a calculation of effective masses (r2SCAN on HSE06's structure, without spin-orbit coupling) predicts that BaCuSbSe3 (P21/m) has a mean hole mass of 1.28 mₑ, a density-of-states mass of the electrons of 0.43 mₑ, an electron mass in the lightest direction of 0.14 mₑ, an electron mass in the heaviest direction of 1.62 mₑ, an electrons' distance to the next band at their edge of 0.73 eV and a density-of-states mass of the holes of 3.55 mₑ. DFT-r2SCAN predicts that tetragonal As1 Ca4 O1 Sb1 (I4mm, tetragonal) has a density of 3.64 g/cm³, an energy above competing phases of 1 meV/atom and a cohesive energy of 4.28 eV/atom.